First-principles data

formula & symmetry & case & functional & remark & result & experimental value \\
\hline
ThCd$_{3}$ intermetallic & - & (0001)-oriented film, film thickness ~10 Å & r2SCAN+SOC & - & workfunction 3.5 eV & - \\
Ti$_{4}$NbN$_{5}$ (titanium niobium nitride) & Immm, orthorhombic & - & GGA-PBE & - & a 3.027 Å; lattice parameter b 4.290 Å; lattice constant c 15.17 Å & - \\
WTe$_{2}$ (tungsten telluride) & - & two-dimensional crystal & PBEsol+SOC & - & IP 4.5 eV & - \\
wurtzite CdTe (10$\bar{1}$0) surface & P6$_{3}$mc, hexagonal & 12.1 Å thick & HSE06@PBE & - & electron affinity (EA) 3.9 eV & CdTe (F-43m): electron affinity = 4.5 eV (300 K) \\
SnPtTe$_{4}$ (tin platinum telluride) & Imma, orthorhombic & (110) surface plane, 8.5 Å thick & GGA-PBEsol & - & mean NN distance 2.693 Å; film thickness (nucleus to nucleus) 6.119 Å; shortest interatomic distance 2.609 Å & - \\
WSSe & Cm, monoclinic & two-dimensional crystal, 2L & HSE06@PBE & doubtful & IP 5.3 eV & - \\
CaC2-type LaC$_{2}$ (001) surface & - & 13.1 Å thick & GGA-PBEsol & - & mean NN distance 1.712 Å; film thickness (nucleus to nucleus) 11.02 Å; shortest interatomic distance 1.289 Å & - \\
Y$_{2}$CSe & - & (11$\bar{2}$0)-oriented film, film thickness ~7 Å, plane indexed on the ordered lattice, Te replacing the outermost Se atoms & GGA-PBE & - & electron affinity (EA) 2.9 eV & - \\